{"compound": "RhPtCuAl6", "space_group": "P4mm", "method": "GGA-PBEsol", "E_f [eV/atom]": -0.44}
{"compound": "CsRb2ReO4", "space_group": "P-421m", "method": "r²SCAN", "relative energy E_rel (reference: I-4 ordering) [meV per atom]": -3.501}
{"compound": "Nb2WCo4Cu", "space_group": "Pmmm", "method": "r²SCAN", "E_f [eV/atom]": 0.12}
{"compound": "AsTe", "space_group": "Fm-3m", "system": "+2.4% shear strain between [001] and [110]", "method": "v2-sregTM", "DOS near E_F (about ±0.2 eV) [states/eV per atom]": 0.511, "average Fermi velocity [10⁵ m/s]": 15.22}
{"compound": "orthorhombic tin selenide", "space_group": "Pnma", "method": "rev-vdW-DF2", "m_e* [mₑ]": 0.16}
{"compound": "AgPd2Zn", "space_group": "Fm-3m", "system": "input cell with Fm-3m symmetry", "method": "r²SCAN", "a-axis lattice constant [Å]": 6.222, "crystal density [g/cm³]": 10.65, "mean NN distance [Å]": 2.694, "shortest interatomic distance involving Pd [Å]": 2.694}
{"compound": "Pt4Cd3Al", "space_group": "I4/mmm", "method": "GGA-PBEsol", "DOS near E_F (about ±0.2 eV) [states/eV per atom]": 0.221, "G_H [GPa]": 62.63, "Young's modulus (Voigt–Reuss–Hill average) [GPa]": 168.1, "elastic constant C11 [GPa]": 234.8, "elastic constant C12 [GPa]": 146.5, "elastic constant C13 [GPa]": 146.8}
{"compound": "Ga2O6BrCl", "space_group": "R3m", "method": "GGA-PBEsol", "lowest optical-branch frequency at the BZ center (negative for an imaginary mode) [1/cm]": 30.71, "relative permittivity ε_r (electronic contribution, averaged over directions)": 3.882, "directionally averaged long-wavelength refractive index": 1.970, "Δn (n_e − n_o)": -0.229}
{"compound": "FeCoCd", "space_group": "P3m1", "method": "GGA-PBEsol", "net magnetic moment μ [μ_B/atom]": 1.28}
{"compound": "CsTlLi2Br4", "space_group": "I-42m", "method": "GGA-PBEsol", "lowest optical-branch frequency at the BZ center (negative for an imaginary mode) [1/cm]": 30.11, "relative permittivity ε_r (electronic contribution, averaged over directions)": 3.423, "directionally averaged long-wavelength refractive index": 1.850, "Δn (n_e − n_o)": 0.008}
{"compound": "PbCd3S4", "space_group": "Cm", "method": "r²SCAN", "E_f [eV/atom]": -0.69}
{"compound": "Mo2CoPtAl8", "space_group": "R3", "system": "-3% biaxial strain in the (10-10) plane", "method": "PET-OMat-S (machine-learned potential)", "ΔE vs. the undeformed cell [meV per atom]": 24.71, "average in-plane stress (σ_xx + σ_yy)/2 (tensile > 0) [GPa]": -8.778}
{"compound": "scandium bromide", "space_group": "P63/m", "method": "r²SCAN", "remark": "doubtful", "directional harmonic mean hole mass ⟨1/m_h*⟩⁻¹ [mₑ]": 0.707}
{"compound": "Sc2BiSbS6", "space_group": "Cm", "system": "constrained to the Sc2BiSbSe6 lattice", "method": "LDA", "m_e* [mₑ]": 0.52}
{"compound": "copper aluminum diselenide", "space_group": "R3m", "method": "r²SCAN", "crystal density [g/cm³]": 4.727, "mean NN distance [Å]": 2.363, "measured": "CuAlSe2 (chalcopyrite, I-42d): density 4.7 g/cm³"}
{"compound": "In4Ga2P5As", "space_group": "P3m1", "system": "under uniaxial strain of +4.5% in the [1-100] direction, other dimensions fixed", "method": "GFN1-xTB (tight binding)", "ΔE vs. the undeformed cell [meV per atom]": 15.61, "uniaxial stress (tension positive) [GPa]": 4.316}